Q: What does r2SCAN+rVV10 with HSE06 band edges give for the rhombohedral BiAlO₃(112̄0)/cubic AlSb(110) heterointerface?
A: The conduction band offset E_c(BiAlO₃) − E_c(AlSb) is -0.94 eV.

Task: estimate the r2SCAN+rVV10 with HSE06 band edges result for the tetragonal BiOF(001)/monoclinic HfSe₃(001) heterointerface (remark: this method missed its lab check).
Answer: conduction band offset E_c(BiOF) − E_c(HfSe₃) 1.69 eV

Q: What does r2SCAN+rVV10 with HSE06 band edges give for the cubic PbTe(111)/hexagonal Zr₂N₂S(0001) heterointerface (remark: this method missed its lab check)?
A: The conduction band offset E_c(PbTe) − E_c(Zr₂N₂S) is -0.03 eV.

Q: What does r2SCAN+rVV10 with HSE06 band edges give for the cubic PbS(111)/orthorhombic Cu₃PSe₄(010) heterointerface (remark: this method missed its lab check)?
A: The conduction band offset E_c(PbS) − E_c(Cu₃PSe₄) is 0.05 eV.

Q: What does r2SCAN+rVV10 with HSE06 band edges give for the tetragonal Pb₂ZrTiO₆(110) [perovskite (100)]/tetragonal ZnGa₂Te₄(100) heterointerface (remark: this method missed its lab check)?
A: The conduction band offset E_c(Pb₂ZrTiO₆) − E_c(ZnGa₂Te₄) is 1.45 eV.

Q: What does r2SCAN+rVV10 with HSE06 band edges give for P63mc CdS(10-10) on R-3 CrGeTe3(0001) (remark: this method missed its lab check)?
A: The conduction band offset E_c(CdS) − E_c(CrGeTe₃) is 0.76 eV.

Q: What does r2SCAN+rVV10 with HSE06 band edges give for the trigonal CaMg₂Bi₂(0001)/cubic K₂Se(111) heterointerface (remark: this method missed its lab check)?
A: The conduction band offset E_c(CaMg₂Bi₂) − E_c(K₂Se) is -0.11 eV.

Task: estimate the r2SCAN+rVV10 with HSE06 band edges result for the tetragonal BaCu₂O₂(100)/rhombohedral GeSb₂Te₄(0001) heterointerface (remark: this method missed its lab check).
Answer: conduction band offset E_c(BaCu₂O₂) − E_c(GeSb₂Te₄) 1.85 eV

Q: What does r2SCAN+rVV10 with HSE06 band edges give for the tetragonal NdOCl(001)/trigonal CaMg₂Bi₂(0001) heterointerface (remark: 4f levels left out; this method missed its lab check)?
A: The conduction band offset E_c(NdOCl) − E_c(CaMg₂Bi₂) is 0.12 eV.

Q: What does r2SCAN+rVV10 with HSE06 band edges give for the monoclinic Bi₂O₃(010)/monoclinic GdNbO₄(010) heterointerface (remark: 4f levels left out; this method missed its lab check)?
A: The conduction band offset E_c(Bi₂O₃) − E_c(GdNbO₄) is -0.62 eV.

Task: estimate the r2SCAN+rVV10 with HSE06 band edges result for I-43d Bi4Si3O12(110) on F-43m AlSb(110) (remark: this method missed its lab check).
Answer: conduction band offset E_c(Bi₄Si₃O₁₂) − E_c(AlSb) 0.82 eV

Task: estimate the r2SCAN+rVV10 with HSE06 band edges result for R-3m RbSmS2(10-14) on Pnna BiNbO4(100) (remark: 4f levels left out; this method missed its lab check).
Answer: conduction band offset E_c(RbSmS₂) − E_c(BiNbO₄) 0.68 eV

Q: What does r2SCAN+rVV10 with HSE06 band edges give for the monoclinic Bi₂Se₃O₁₀(110)/trigonal Se(101̄0) heterointerface (remark: this method missed its lab check)?
A: The conduction band offset E_c(Bi₂Se₃O₁₀) − E_c(Se) is 0.80 eV.

Task: estimate the r2SCAN+rVV10 with HSE06 band edges result for the tetragonal TlInSe₂(100)/monoclinic YTaO₄(010) heterointerface.
Answer: conduction band offset E_c(TlInSe₂) − E_c(YTaO₄) -1.63 eV

Q: What does r2SCAN+rVV10 with HSE06 band edges give for the cubic PbF₂(110)/cubic Co₃O₄(110) heterointerface (remark: this method missed its lab check)?
A: The conduction band offset E_c(PbF₂) − E_c(Co₃O₄) is 0.70 eV.